AgNpO$_{4}$ (space group P2$_{1}$/c, No. 14)
functional: r²SCAN
V/N: 13.8 Å³ per atom